Crystal  Space group  System  Method  Remark  Highest Γ-point phonon frequency [1/cm]
Sc₂AlN₃  #164  +1% uniaxial deformation along [11̄00]  MACE-MPA-0 (machine-learned potential)  without LO-TO splitting  680